- W2Mo3Se2S8 (P3m1): DD-r2SCANH with spin-orbit coupling computed bandgap energy 0.89 eV
- BaInGeH (P3m1): r2SCAN+rVV10 computed bandgap energy 0.62 eV